Computed values

MgRhIr2Zn6 [Cmmm] / DFT (r2SCAN) / calculated bandgap 0.0 eV
SrCaAu2As2 [P-62m], (10-11) surface / r²SCAN+rVV10 (remark: perhaps lowered by a distortion) / E_surf 0.8 J/m²
hexagonal FeInO3 [P63/mmc] / r²SCAN+U+rVV10 / maximum local magnetic moment 3.83 μB / magnetization 0.00 T / min(E_non-FM) − E_FM -194 meV per magnetic atom
Co7W6 [R-3m] / DFT (r2SCAN) / formation energy 0.1 eV per atom
Al2MgSe4 [Pnma] / DFT (r2SCAN) / formation energy -1.1 eV per atom
YMgCu4 [F-43m], (211) surface / DFT (r2SCAN) / E_surf 1.5 J/m²
BeCoB [Cc] / DFT (r2SCAN) / formation energy -0.3 eV per atom
CaCuO2 [Cmmm] / hybrid DFT (HSE06) / net magnetization 0.0 μB/atom
GaInGeTe [Pmma] / r²SCAN+rVV10 / mass density 5.42 g/cm^3 / energy above the convex hull of competing phases 72 meV/atom / cohesive energy 3.21 eV per atom / electronic DOS g(E_F) 0.04 per eV per atom
VGaIn2O6 [P-6m2] / DFT (r2SCAN) / bulk modulus B 197 GPa
ZrSi6 [I41/amd] / DFT (r2SCAN) / net magnetization 0.0 μB/atom
Cu3NiCo [R3m] / DFT (r2SCAN) / bulk modulus B 182 GPa